Formula, Symmetry, System, Method, Remark, Result
HfMoGe, Pnma, +1% isotropic strain within the (010) plane, rev-vdW-DF2, -, N(E) within ~0.4 eV of E_F 0.481 states/eV per atom
LiNaSO4, I-4, -, MACE-MPA-0 (machine-learned potential), -, formation energy -2.01 eV atom⁻¹
YTlSSe, P-6m2, -2.4% uniaxial strain along [0001], LC-ωPBE, -, V/N 27.0 A^3/atom
ScZrRh2, P4/mmm, -, r²SCAN+rVV10, -, V/N 17.1 A^3/atom
Cd2ZnS2Te, I-4m2, -, r²SCAN+rVV10, -, calculated E_g (direct) 1.098 eV
CdZn5S4Se2, P3m1, -, DFT-HSE06, without LO-TO splitting, ω_max(Γ) 338 cm^-1
AuCu5Al2, I4/mmm, -, DFT-PBEsol, -, bulk resistivity at room temperature 5.5 μΩ cm
Y2IrSi, Amm2, -, DFT-HSE06, -, N(E) within ~0.2 eV of E_F 0.486 states/eV per atom; average v_F 3.843 10⁵ m/s; G_VRH 34.99 GPa; VRH-averaged elastic modulus E 93.79 GPa; polycrystalline Poisson's ratio ν (Hill average) 0.340; longitudinal acoustic velocity (polycrystalline average) 4.383 km/s